BaRhIrGa2 (space group #129) by r²SCAN → electron occupation of the 5p subshell per barium atom 5.9, centre of gravity of the occupied Ba 5p states with respect to the Fermi energy -13.03 eV, electron occupation of the 4d subshell per rhodium atom 8.5, centre of gravity of the occupied Rh 4d states with respect to the Fermi energy -2.16 eV, electron occupation of the 5d subshell per iridium atom 8.3, centre of gravity of the occupied Ir 5d states with respect to the Fermi energy -2.28 eV
SrCe2S4 (space group #122) by r²SCAN → electron occupation of the 5d subshell per cerium atom 1.7, electron occupation of the 4f subshell per cerium atom 1.2, centroid of the occupied Ce 4f PDOS (E_VBM = 0) -0.25 eV, electron occupation of the 3p subshell per sulfur atom 4.8, centroid of the occupied S 3p PDOS (E_VBM = 0) -3.01 eV
Ho8CoGa3 (space group #186) by r²SCAN → electron occupation of the 4p subshell per gallium atom 2.5, centre of gravity of the occupied Ga 4p states with respect to the Fermi energy -1.88 eV
C6H4Cl8N2P4 (space group #14) by r2SCAN+rVV10 → electron occupation of the 2p subshell per nitrogen atom 3.9, centroid of the occupied N 2p PDOS (E_VBM = 0) -5.30 eV, electron occupation of the 3p subshell per chlorine atom 5.2, centroid of the occupied Cl 3p PDOS (E_VBM = 0) -2.87 eV